Simulation summary

clean platinum (111) surface, inhibitor layer of ethanol (bound by EtOH → C2H5O* + ½ H2), 1.67 nm² cell, 0.6 molecules per nm² by r2SCAN+rVV10 → mean length of the C-Pt bonds to the surface 2.10 Å, mean Bader charge of a molecule's largest adsorbed fragment 0.17 e, change in the cell's dipole moment from the uninhibited surface (positive if its positive end points outward) 0.30 e Å